DFT results

Within derived from the filling of voids (a learned potential's choice of filling), K3U4O12 in Im-3m is found to have a capacity on filling it with Li of 21 mAh/g.